First-principles data

Within DFT-r2SCAN, a thin (110)-oriented layer of Cu$_2$RhMg$_3$ (thickness ≈ 9 Å, In substituted for the outermost Mg) is found to have a workfunction of 4.5 eV.

A neutral vacancy on the P sublattice (V$_{\mathrm{P}}$) in Ga$_3$BN$_3$P in P3m1, #156 (32-site supercell) was studied in CAM-B3LYP, where its calculated largest eigenvalue gap in the neighborhood of the Fermi level equals 3.806 eV, its calculated E$_{gap}$ (HOMO-LUMO) equals 3.806 eV, its total spin moment m$_s$ of the cell equals 0.999 μ_B and its largest atomic spin magnetic moment equals 0.323 μ_B.

Within DFT-r2SCAN, AgRh$_2$Sr$_6$(11$\bar{2}$0) in P$\bar{3}$1m, #162 (3.7 Å thick) is found to have a mean nearest-neighbour distance of 2.808 Å, a distance between the top and bottom atomic planes of the slab of 1.944 Å and a shortest interatomic distance of 2.716 Å.

Cu$_4$Sc$_4$PO$_7$ in P$\bar{6}$m2, #187 (middle one of the dopant pairs) was studied in DFT-PBEsol (remark: doubtful: the moment doesn't fit the electron count, so bands are partly filled on this k-mesh), where its total spin moment m$_s$ of the cell equals 0.667 μ_B and its largest atomic spin magnetic moment equals 0.090 μ_B.

Within PBEsol+DMFT, Nb substituting for Zn in wurtzite ZnS in P63mc (1 in 18) is found to have a largest screened d-shell local moment in the paramagnetic phase of 2.593 μ_B and a largest instantaneous d-shell magnetic moment of 2.797 μ_B.

A neutral B interstitial in Pt3Cu4 in R3 (28-atom cell) was studied in HSEsol, where its mean density of states in a window of roughly ±0.4 eV centred on E$_F$ equals 0.312 states/eV per atom.

SrNaAs in F$\bar{4}$3m, #216 was studied in HISS+SOC, where its calculated band gap equals 2.2 eV.

Within DFT-r2SCAN, a neutral vacancy on the N sublattice (V$_{\mathrm{N}}$) in antiperovskite PdCo$_3$N (40-site supercell, all Δμ = 0 relative to the elemental phases) is found to have a defect formation enthalpy ΔH$_f$ of 0.7 eV.